{"formula": "Ga3Cu12Mn", "sg": "P4/mmm, no. 123", "xc": "r²SCAN", "average Bader volume per Mn atom [Å^3]": 11.2, "average Bader volume per Cu atom [Å^3]": 12.1, "average Bader volume per Ga atom [Å^3]": 12.8}
{"formula": "Ga2Co2Mg", "sg": "P4/mbm, no. 127", "xc": "r²SCAN", "average Bader volume per Mg atom [Å^3]": 6.0, "average Bader volume per Co atom [Å^3]": 15.0, "average Bader volume per Ga atom [Å^3]": 15.9}
{"formula": "Pd8B2As", "sg": "C2/m, no. 12", "xc": "r²SCAN", "average Bader volume per Pd atom [Å^3]": 15.2, "average Bader volume per B atom [Å^3]": 6.8, "average Bader volume per As atom [Å^3]": 14.8}
{"formula": "Rb3InV2O8", "sg": "P-3m1", "xc": "r²SCAN", "average Bader volume per Rb atom [Å^3]": 24.7, "average Bader volume per In atom [Å^3]": 11.5, "average Bader volume per V atom [Å^3]": 7.4, "average Bader volume per O atom [Å^3]": 16.6}
{"formula": "RuGa2Sr6O12", "sg": "C2/m, no. 12", "xc": "r²SCAN", "average Bader volume per Sr atom [Å^3]": 16.4, "average Bader volume per Ga atom [Å^3]": 6.7, "average Bader volume per Ru atom [Å^3]": 9.1, "average Bader volume per O atom [Å^3]": 13.7}
{"formula": "C12H16Cs2N12O16Zn", "sg": "C2/m", "xc": "r2SCAN+rVV10", "average Bader volume per Cs atom [Å^3]": 35.9, "average Bader volume per Zn atom [Å^3]": 9.1, "average Bader volume per C atom [Å^3]": 4.0, "average Bader volume per O atom [Å^3]": 17.5, "average Bader volume per N atom [Å^3]": 13.4, "average Bader volume per H atom [Å^3]": 2.0}
{"formula": "C16H16N2O3", "sg": "P-1", "xc": "r2SCAN+rVV10", "average Bader volume per C atom [Å^3]": 9.2, "average Bader volume per H atom [Å^3]": 5.8, "average Bader volume per O atom [Å^3]": 16.1, "average Bader volume per N atom [Å^3]": 12.6}
{"formula": "Fe2ZnAsO4", "sg": "C2/c, no. 15", "xc": "r2SCAN+U", "average Bader volume per Zn atom [Å^3]": 10.5, "average Bader volume per Fe atom [Å^3]": 9.6, "average Bader volume per As atom [Å^3]": 14.5, "average Bader volume per O atom [Å^3]": 11.7}
{"formula": "Ba2CuSi", "sg": "R3m", "xc": "r2SCAN+rVV10", "average Bader volume per Ba atom [Å^3]": 47.6, "average Bader volume per Cu atom [Å^3]": 20.4, "average Bader volume per Si atom [Å^3]": 28.8}
{"formula": "VSnSrO5", "sg": "C2/c, no. 15", "xc": "r2SCAN+U", "average Bader volume per Sr atom [Å^3]": 16.7, "average Bader volume per Sn atom [Å^3]": 10.0, "average Bader volume per V atom [Å^3]": 8.5, "average Bader volume per O atom [Å^3]": 15.0}
{"formula": "Ru3V2Mg", "sg": "P4/mmm, no. 123", "xc": "r²SCAN", "average Bader volume per Mg atom [Å^3]": 5.2, "average Bader volume per V atom [Å^3]": 9.1, "average Bader volume per Ru atom [Å^3]": 20.0}
{"formula": "Al11PtMg17", "sg": "Cm, no. 8", "xc": "r²SCAN", "average Bader volume per Mg atom [Å^3]": 7.9, "average Bader volume per Pt atom [Å^3]": 47.5, "average Bader volume per Al atom [Å^3]": 34.4}
{"formula": "C28H18Br4CuF2N2O2", "sg": "C2, no. 5", "xc": "r2SCAN+rVV10", "average Bader volume per F atom [Å^3]": 16.8}
{"formula": "Cu5Pt5Sr2", "sg": "Pmmm, no. 47", "xc": "r²SCAN", "average Bader volume per Sr atom [Å^3]": 17.1, "average Bader volume per Pt atom [Å^3]": 21.3, "average Bader volume per Cu atom [Å^3]": 12.7}
{"formula": "CuCa3", "sg": "Pnma, no. 62", "xc": "r²SCAN", "average Bader volume per Ca atom [Å^3]": 22.7, "average Bader volume per Cu atom [Å^3]": 62.1}
{"formula": "C5H12ClN", "sg": "P21/c, no. 14", "xc": "r2SCAN+rVV10", "average Bader volume per C atom [Å^3]": 9.3, "average Bader volume per H atom [Å^3]": 6.1, "average Bader volume per N atom [Å^3]": 10.7, "average Bader volume per Cl atom [Å^3]": 34.2}
{"formula": "InK2Sb", "sg": "Pbcm, no. 57", "xc": "r2SCAN+rVV10", "average Bader volume per K atom [Å^3]": 23.7, "average Bader volume per In atom [Å^3]": 38.6, "average Bader volume per Sb atom [Å^3]": 53.3}
{"formula": "Sn2Rh3Ca", "sg": "P6/mmm, no. 191", "xc": "r²SCAN", "average Bader volume per Ca atom [Å^3]": 14.9, "average Bader volume per Rh atom [Å^3]": 22.0, "average Bader volume per Sn atom [Å^3]": 18.8}
{"formula": "Na2CuIrF7", "sg": "Imma", "xc": "r²SCAN", "average Bader volume per Na atom [Å^3]": 8.6, "average Bader volume per Cu atom [Å^3]": 8.7, "average Bader volume per Ir atom [Å^3]": 14.8, "average Bader volume per F atom [Å^3]": 14.0}
{"formula": "ordered Mg1.5Zn1.5Ga4", "sg": "Immm, no. 71", "xc": "r²SCAN", "average Bader volume per Mg atom [Å^3]": 7.1, "average Bader volume per Zn atom [Å^3]": 16.8, "average Bader volume per Ga atom [Å^3]": 21.6}
{"formula": "LiI", "sg": "P63/mmc", "xc": "r2SCAN+rVV10", "average Bader volume per Li atom [Å^3]": 4.1, "average Bader volume per I atom [Å^3]": 48.7}
{"formula": "Fe3Lu2Si5", "sg": "P4/mnc, no. 128", "xc": "r²SCAN", "average Bader volume per Lu atom [Å^3]": 13.4, "average Bader volume per Fe atom [Å^3]": 12.6, "average Bader volume per Si atom [Å^3]": 15.0}
{"formula": "Zn5Sc", "sg": "C2/m, no. 12", "xc": "r²SCAN", "average Bader volume per Sc atom [Å^3]": 11.4, "average Bader volume per Zn atom [Å^3]": 16.6}
{"formula": "InCu4P10", "sg": "R3m, no. 160", "xc": "r²SCAN", "average Bader volume per Cu atom [Å^3]": 15.5, "average Bader volume per In atom [Å^3]": 22.1, "average Bader volume per P atom [Å^3]": 18.8}